hybrid DFT (HSE06) predicts that ordered SnSe0.5S0.5 (No. 26) has a magnetic moment of 0.00 μB/atom.

r2SCAN+rVV10 predicts that In1 N1 S3 Zn3 (No. 160) has a magnetic moment of 0.00 μB/atom.

r2SCAN+U gives Mg3TiO4 (I4/mmm) a magnetic moment of 0.00 μB/atom.

DFT (r2SCAN) gives C3 N2 Nb2 Ti3 (No. 186) a magnetic moment of 0.00 μB/atom.